We ran TASK on r²SCAN+rVV10 geometries on 2H-MoS2 (P63/mmc) with Nb on 4.17% of the Mo sites (7.7×10²⁰ cm⁻³) (bulk layered crystal, periodic array of neutral dopants, at the undoped r2SCAN+rVV10 lattice, no spin-orbit coupling) (remark: not checked against measurements) and found that its energy of the conduction valley at K relative to the valley between Γ and K (undoped host) is -0.072 eV and its change on doping in the energy of the conduction valley at K relative to the valley between Γ and K is 0.033 eV.

When the dissociation of adsorbed SiFI3 into adsorbed SiI3 and adsorbed F on the Si-terminated (021) surface of ZrSi2 (c < a < b setting) is calculated with r²SCAN+rVV10//rev-vdW-DF2 (remark: the same calculation in rev-vdW-DF2 missed its lab check; the path may rise further; only an estimate, as no saddle converged; further bonds break past the saddle; the top lies below the separated reactants or products), the activation barrier from the adsorbed reactant is -0.01 eV and the energy of the transition state relative to the gas-phase reactant is -0.71 eV.

When an O atom (bonded to 2 In and 2 Ga; 3.45 Å from the defect) at an O vacancy holding two H (charge 0; as two H on metals; the missing O was bonded to 3 Ga; nearest metals Ga at 1.9 Å, Ga at 2.3 Å, Ga at 2.7 Å, Ga at 3.0 Å and Ga at 3.3 Å) in non-crystalline In-Ga oxide of metal composition In:Ga = 1:2 is calculated with HSE06 on r²SCAN geometries (remark: such values missed their lab check; a learned potential made the glass; includes a lasting rearrangement of the glass), the quadrupole coupling C_Q of ¹⁷O is 2.51 MHz.

We ran ωB97X-D3(BJ) on the gas-phase oxidative addition Ir(MeCp) + H2S → IrH(MeCp)(SH) and found that its S-H distance (broken bond, in the product) is 2.65 Å, its S-H Mayer bond order (broken bond, in the product) is 0.00, its Ir-S distance (new bond in the product) is 2.22 Å, its Ir-S Mayer bond order (new bond in the product) is 1.24, its Ir-H distance (new bond in the product) is 1.60 Å and its Ir-H Mayer bond order (new bond in the product) is 0.93.

When AlH(CH3) adsorbed on Al-terminated Al3Ta(110) precovered with 8.6 CH3O per nm² (1.4 nm² cell) is calculated with r²SCAN+rVV10//rev-vdW-DF2 (remark: the same calculation in rev-vdW-DF2 missed its lab check on clean surfaces; the surface itself rearranges; the layer rearranges into a lower form than its reference; an adsorbed state may be short-lived; the layer has a lower arrangement that the search missed), the formation energy (against Al(s) and CH4(g)) is 0.48 eV and the change in adsorption energy from the clean surface (positive if weaker) is 0.48 eV.

We ran optB86b-vdW on bilayer In2Te3 in the α-In2Se3 structure with oppositely polarized layers (tetrahedral sides inward, AcBbA BcCaB stacking) (stacking order: bottom → top, anions: uppercase) (remark: not checked against measurements; a layer's own planes slip at some shifts, so it may keep its form only by symmetry; sensitive to the choice of valence shells) and found that its interlayer spacing between the facing atomic planes is 3.216 Å.

When an I atom (in I3Si; bonded to Si; one of 3 alike) of the adsorbed product of the step N-H* + SiI4 → N-SiI3* + HI on (0001) face of beta-Si3N4 bearing 6.0 NH2 and 6.0 NH species per square nanometre (θ = 0.67 nm⁻²) is calculated with PBEsol ΔSCF on r²SCAN+rVV10 geometries (remark: not checked against measurements; the product may have lower forms), the core-level I 3d5/2 binding-energy shift (relative to I bonded to Si in gaseous SiI4) is -1.94 eV.

When the reaction OMe* → O* + CH3* (ligand's decomposition on a metal; following MeOH → OMe* + H) on uncovered Co(0001) surface (0.84 nm² surface cell) is calculated with r²SCAN+rVV10, the zero-point correction to the activation barrier is -0.12 eV and the zero-point correction to the reaction energy is -0.13 eV.

We ran LAK on r²SCAN geometries on an O atom (bonded to 2 In, 1 Ga and 1 Zn; 3.27 Å from the defect) at an O vacancy holding one H (charge +1; as H on metal; the missing O was bonded to 1 In, 1 Ga and 1 Zn; nearest metals Zn at 1.8 Å, In at 2.0 Å, Ga at 2.5 Å, Ga at 3.3 Å and In at 3.7 Å) in InGaZnO4 (amorphous, quench rate = 3 K/ps) (remark: such values missed their lab check; a learned potential made the glass) and found that its quadrupole coupling C_Q of ¹⁷O is 1.31 MHz.

When the gas-phase ion-pair formation e⁻ + InCl2(SMe) → InCl2⁻ + SMe⁺ (rearranged) + e⁻ is calculated with PBE0-D3(BJ)//ωB97X-D3(BJ) (remark: not checked against measurements), the thermochemical threshold energy at 0 K is 7.50 eV.

When the Ta_Ru + C_i defect complex in Ru (P6_3/mmc, hexagonal) (supercell of 96 sites, pair distance 3.60 Å, 2 shared host neighbours, C with 6 neighbouring Ru) is calculated with r2SCAN (remark: not checked against measurements), the binding energy (positive if they attract) is 0.095 eV.

When an O atom (bonded to 2 In, 1 Ga and 1 Zn at 1.89 to 2.23 Å) in amorphous In-Ga-Zn-O (In:Ga:Zn = 4:1:1) (quenched, defect-free, sample ID 7) is calculated with r²SCAN with semicore states (remark: such values missed their lab check; a learned potential made the glass), the quadrupole coupling C_Q of ¹⁷O is -1.84 MHz.

When Si-Si bond breaking in SiF2-Si by H2O with NH3 assistance, edge site, ten-atom Si cage with H termination, (100)-face cluster model, aqueous (microsolvated by 3 extra waters, 1 mol/L etchant, associative route) is calculated with LC-ωPBE-D3(BJ)/SMD//B3LYP-D4 (remark: this method missed its lab check; the change with temperature is unreliable), the log10 of the Eyring rate per bond in s⁻¹ (80 °C, 1 mol/L of etchant) is 5.5.

We ran r2SCAN on an O atom (bonded to 2 Ga; to 3 Ga without the defect; 1.61 Å from the defect) at interstitial H (charge -1; as a hydroxyl; nearest metals Ga at 2.4 Å, Ga at 2.5 Å, Ga at 2.7 Å, Ga at 3.3 Å and Ga at 3.3 Å) in amorphous Ga2O3 (a-Ga2O3) (remark: such values missed their lab check; a learned potential made the glass; metals trap two of the electrons; includes a lasting rearrangement of the glass) and found that its quadrupole coupling C_Q of ¹⁷O is 4.81 MHz and its field-gradient asymmetry η is 0.84.

When the band of the O-H stretch of weakly hydrogen-bonded OH bonded to Si (one mode per cell) at the reacting site before the step O-H* + SiMe3(NMe2) → O-SiMe3* + HNMe2 on (10-10) surface of α-quartz SiO2 bearing 7.6 vicinal silanols per nm² (cell area 1.3 nm²) is calculated with PBEsol (remark: not checked against measurements), the infrared intensity (per cell, field normal to the surface) is 6.3 km/mol.

We ran RPBE//rev-vdW-DF2 on the reaction SiH4* + F* → SiH3* + HF* on Mo(321) precovered with 10.8 F per nm² (surface cell area 1.11 nm²) (remark: not checked against measurements; the layer rearranges into a higher form than its reference, and a lower one may exist; an adsorbed state may be short-lived; it may split as it lands) and found that its reaction energy (each species adsorbed separately) is 0.12 eV.

When the reaction La-O + CH3OH → La-OCH3 + H-O of one molecule with one La-O bond in non-crystalline La2O3 (representative La–O bond of 2.48 Å, attacked La 7-coordinated by O, leaving O bonded to 4 La at 93°, 98° and 103° to the bond, product state) is calculated with r²SCAN+rVV10 (remark: a learned potential made the glass; other bonds change too; the molecule falls apart with no barrier; the attacked bond doesn't fully break), the Bader charge of the attacked La is 2.06 e, the Bader charge of the leaving O is -1.36 e, the Bader charge of the molecule's O is -1.25 e and the Bader charge of the transferred H is 0.58 e.

We ran ωB97M-V/SMD//B3LYP-D4 on HF + Sn(OH)3(OSnF2(OH)) → SnF3(OH) + Sn(OH)4 (in water) (1 M in pure H2O, no dissociation, no explicit solvent waters) (remark: checked against only a few measurements; the continuum hydrates HF too weakly) and found that its Gibbs energy of reaction at 25 °C is -24.2 kJ/mol and its electronic energy of reaction is 0.2 kJ/mol.

We ran r2SCAN on ordered Ga-for-In substitution (1 per 8 In sites) in InP (F-43m, cubic) (electrically neutral F-43m cell of In7GaP8, tensile test along [111], fully relaxed apart from the imposed strain) and found that its volume change (at 1% tensile strain) is 0.6 %, its volume change (at 2.5% tensile strain) is 1.4 %, its volume change (at 5% tensile strain) is 3.0 %, its volume change (at 7.5% tensile strain) is 4.6 %, its volume change (at 10% tensile strain) is 6.4 % and its volume change (at 12.5% tensile strain) is 8.4 %.

We ran rev-vdW-DF2 on the reaction Al(CH3)2Cl* → Al(CH3)Cl* + CH3* on Al/Cu-terminated θ-CuAl2(101) (remark: this method missed its lab check) and found that its activation barrier from the adsorbed reactant is 0.44 eV and its energy of the transition state relative to the gas-phase reactant is -0.81 eV.

We ran RPBE on r²SCAN geometries on a Pt substitutional on N (PtN) in Ta2N (P-31m, trigonal) (most favorable crystallographically distinct site, rich conditions limited only by the pure elements or spontaneous vacancies, no other intermetallics or compounds included) (remark: not checked against measurements) and found that its solution energy (Ta-rich, Pt from bulk Pt) is 4.17 eV and its solution energy (N-rich, Pt from bulk Pt) is 6.52 eV.

We ran HSE06 ΔSCF on r²SCAN geometries on a defect pair of a missing O atom and a Mg substitutional on Sc (VO–MgSc) in cubic Sc2O3 (Ia-3, cubic) (charge -1, on the Sc site with 6 O at 2.12 Å, atom: Sc with 5 O at 2.07 to 2.17 Å, 2.1 Å from the defect) (remark: such values missed their lab check, which had only other elements) and found that its core-level Sc 2p binding-energy shift (relative to the same site in the perfect crystal) is -1.98 eV and its core-level Sc 2p binding-energy shift (relative to the mean over Sc's sites in the perfect crystal) is -2.01 eV.

When the band of the antisymmetric C-H stretch of CH3 bonded to O (6 modes per cell) at the reacting site after the step Si-H* + Hf(OMe)4 → Si-Hf(OMe)3* + MeOH on (2×1)-reconstructed Si(100) surface with each dimer atom capped by a single H (cell area 1.2 nm²) is calculated with PBEsol (remark: not checked against measurements; the product may have lower forms; rough, from few k-points), the infrared intensity (per cell, summed over both in-plane directions) is 110 km/mol.

When the gas-phase oxidative addition Ru(acac)2(CO) + CH3CH2I → Ru(C2H5)(acac)2I(CO) (acac: acetylacetonate) is calculated with transition-state theory with Eckart tunneling on ωB97M-V//ωB97X-D3(BJ) (remark: this method missed its lab check on rates; part of the path wasn't followed, so the barrier may be higher; may be far slower at low pressure; backside and radical paths weren't searched), the log10 of the reaction probability per collision (100 °C, high-pressure limit) is -18.4, the log10 of the reaction probability per collision (200 °C, high-pressure limit) is -15.8, the log10 of the reaction probability per collision (300 °C, high-pressure limit) is -14.1 and the log10 of the reaction probability per collision (400 °C, high-pressure limit) is -12.9.

When a Zn atom (bonded to 4 O; 3.77 Å from the defect) at interstitial H (charge +1; as a hydroxyl; nearest metals Zn at 2.3 Å, Ga at 2.6 Å, Ga at 2.7 Å, In at 2.9 Å and Zn at 2.9 Å) in amorphous In-Ga-Zn-O (In:Ga:Zn = 1:1:4) is calculated with LAK on r²SCAN geometries (remark: such values missed their lab check; a learned potential made the glass), the quadrupole coupling C_Q of ⁶⁷Zn is -21.4 MHz.

We ran PBEsol on F_i in the amorphous HfO2 plus amorphous SiO2 stack between TiN(001) electrodes, with an excess O areal density of 1.7 nm⁻² (2.6 Å inside the electrode from interface 1 (with the amorphous HfO2), 8.6×10¹³ per cm²) (remark: one site in one model; another form of the defect shifts it differently; only its sign was checked against measurements) and found that its shift of the electron barrier (positive if the effective work function rises) is 0.00 eV.

When a free-standing 0.48 nm diameter [0001] nanowire of NbSi2 (P6222) (8 atoms per repeat, as Nb3Si5, 300 K, current along the wire) is calculated with PBEsol on rescaled r²SCAN geometries (remark: not checked against measurements; partly reconstructed from the ideal cut; very sensitive to the Fermi level), the ballistic conductance is 1.02 G₀, the ballistic conductance per cross-sectional area is 0.450 ×10¹⁵ S/m², the ratio to the bulk's ballistic conductance per area is 1.28 and the ratio to the bulk's conductivity (at the same constant relaxation time) is 0.787.

We ran r2SCAN on an In atom (bonded to 5 O; 3.83 Å from the defect) at interstitial H (charge -1; as H on metal; nearest metals In at 1.8 Å, In at 1.9 Å, In at 3.0 Å, In at 3.4 Å and Zn at 3.7 Å) in non-crystalline In-Zn oxide of metal composition In:Zn = 2:1 (remark: not checked against measurements; a learned potential made the glass; usually not the lowest form at this charge; includes a lasting rearrangement of the glass; without the cell's charged background, about 0.2 eV higher per unit of positive charge; with the core hole its sign may differ) and found that its initial-state In 1s binding-energy shift (relative to its element's mean in the defect-free film) is 0.42 eV and its initial-state In 1s binding-energy shift (relative to the same atom without the defect) is 0.09 eV.

We ran PBE0-D3(BJ)//ωB97X-D3(BJ) on the gas-phase dissociation PMe2(OiPr) → PMe2 + OiPr (remark: not checked against measurements) and found that its bond dissociation energy at 0 K is 3.46 eV.

When oxygen interstitial near the heterointerface of an amorphous Al2O3 film on amorphous InGaZn4O7 (on the a-Al2O3 side, 5.1 Å from interface 1, bonds to Al: 3 at charge 0, 3 at charge -2) is calculated with HISS (remark: one site in one model; the defect moves or rebonds away from this site; not converged with the cell's size; the same calculation in HSE06 missed its lab check), the effective correlation energy U (charge -1) is -0.14 eV.

When a Zn atom (bonded to 5 O at 2.03 to 2.14 Å) in amorphous In-Ga-Zn-O (In:Ga:Zn = 2:3:1) (quenched, defect-free, sample ID 7) is calculated with LAK on r²SCAN geometries (remark: such values missed their lab check; a learned potential made the glass), the quadrupole coupling C_Q of ⁶⁷Zn is 9.7 MHz.

When a defect pair of a Li substitutional on Ga and an Al substitutional on Ga (LiGa–AlGa) in GaN (N↑ − N↓ equivalent to 2 μB at q = 0 and 1 μB at q = -1) is calculated with r²SCAN + one-dimensional multiphonon theory with HSE06 coupling (remark: from an extrapolated curve; near or past the s-wave limit, so it only shows fast capture; such values missed their lab check badly, and real capture can be far faster), the direct multiphonon capture cross-section at 300 K (hole capture at charge -1) is 2.6e-13 cm².